transition-state theory on r2SCAN+rVV10 (no better than guessing on published processes) predicts that the initial uptake of (ethylcyclopentadienyl)(pyrrolyl)ruthenium with no inhibitor on bare Ru(0001) versus amorphous HfO2 with 6.7 OH per nm² (precursor at 10 Pa) (remark: this method missed its lab check on sticking probabilities; first steps on ideal surfaces, not a film's selectivity; one patch of a glass that a learned potential made; the limits are for a further step that takes 1 s or no time; this approach missed its lab check on selectivity; uptake on HfO2 may be too high; uptake on Ru(0001) may be too high) has a lower limit of log10 of the uptake rate on Ru(0001) over that on HfO2 (250 °C) of 0.0 and a upper limit of log10 of the uptake rate on Ru(0001) over that on HfO2 (250 °C) of 6.3.